Simulation summary

Compound	Symmetry	Theory	Cell volume per atom [Å³ per atom]
SnSr3Se4	#31	r²SCAN	30.8